1. ZnAg2SiO4 [No. 7]: an optimally tuned hybrid (PBE-based) tuned fraction of short-range exact exchange 42.4 %, position variance ⟨r²⟩ − ⟨r⟩² of the tuning Wannier function 0.72 Å²
2. CdC2O4 [P21/c]: an optimally tuned hybrid (PBE-based) tuned fraction of short-range exact exchange 32.1 %, position variance ⟨r²⟩ − ⟨r⟩² of the tuning Wannier function 0.92 Å²
3. GaInAg2Te2Se2 [No. 5]: an optimally tuned hybrid (PBE-based) tuned fraction of short-range exact exchange 31.4 %, position variance ⟨r²⟩ − ⟨r⟩² of the tuning Wannier function 3.22 Å²
4. delafossite AgAlO2 [R-3m]: an optimally tuned hybrid (PBE-based) tuned fraction of short-range exact exchange 31.0 %, position variance ⟨r²⟩ − ⟨r⟩² of the tuning Wannier function 0.88 Å²
5. AlAgSiTe4 [No. 82]: an optimally tuned hybrid (PBE-based) tuned fraction of short-range exact exchange 32.4 %, position variance ⟨r²⟩ − ⟨r⟩² of the tuning Wannier function 3.22 Å²
6. SrZnO2 (strontium zinc oxide) [No. 62]: an optimally tuned hybrid (PBE-based) tuned fraction of short-range exact exchange 26.8 %, position variance ⟨r²⟩ − ⟨r⟩² of the tuning Wannier function 1.19 Å²
7. CaMg3C4O12 [No. 148]: an optimally tuned hybrid (PBE-based) tuned fraction of short-range exact exchange 36.8 %, position variance ⟨r²⟩ − ⟨r⟩² of the tuning Wannier function 1.63 Å²
8. orthorhombic zinc tin nitride [No. 33]: an optimally tuned hybrid (PBE-based) tuned fraction of short-range exact exchange 19.2 %, position variance ⟨r²⟩ − ⟨r⟩² of the tuning Wannier function 1.58 Å²